| formula | symmetry | theory | result |
|---|---|---|---|
| NiSn8Sr2 | #123 | DFT-r2SCAN | average QTAIM charge of Sr 1.28 e; average QTAIM charge of Ni -0.34 e; average QTAIM charge of Sn -0.28 e |
| AlBa2PSi | #11 | r2SCAN+rVV10 | average QTAIM charge of Ba 1.30 e; average QTAIM charge of Al 1.53 e; average QTAIM charge of Si -2.15 e; average QTAIM charge of P -1.97 e |
| NaO8Rb2 | #12 | DFT-r2SCAN | average QTAIM charge of Rb 0.91 e; average QTAIM charge of Na 0.90 e; average QTAIM charge of O -0.34 e |
| CaO8PtV2 | #164 | DFT-r2SCAN | average QTAIM charge of Ca 1.68 e; average QTAIM charge of Pt 1.86 e; average QTAIM charge of V 2.26 e; average QTAIM charge of O -1.01 e |